Computed values

Within DFT-r2SCAN, the (210) surface of Ca3ZnO (space group Pm-3m) is found to have an E_surf of 0.8 J m-2.
Within DFT-r2SCAN, the orthorhombic zinc silicon nitride (1 1 0) surface (space group Pna2_1) (remark: may be polar) is found to have an E_surf of 2.3 J m-2.